DFT results

| compound | space group | theory | remark | mean distance between the Pd site and its first-shell neighbors [angstrom] |
|---|---|---|---|---|
| VPd | P2/m, monoclinic | r2SCAN | doubtful: the result may have an error that comes from the set-up or the analysis | 2.754 |